Simulation summary

Within hybrid DFT (HSE06), a HfTl<sub>2</sub>Se<sub>3</sub>(010) slab [P2<sub>1</sub>/m] (film thickness 4.0 Å) is found to have a mean NN distance of 2.693 angstrom, a slab thickness between the outermost nuclei of 3.026 angstrom and a minimum interatomic distance of 2.478 angstrom. a Zn<sub>2</sub>Y<sub>3</sub>Si<sub>4</sub>(001) slab [C2/m] (film thickness 15.7 Å) was studied in DFT (r2SCAN), where its mean NN distance equals 2.568 angstrom, its slab thickness between the outermost nuclei equals 14.00 angstrom and its minimum interatomic distance equals 2.332 angstrom.